With PBEsol+DMFT, we obtain for HfZr2NbS8 (C222) a largest long-lived d-shell local moment in the paramagnetic state of 0.298 μB, a largest instantaneous d-shell moment m_inst of 1.681 μB and a quasiparticle mass enhancement factor m*/m_b of 1.116.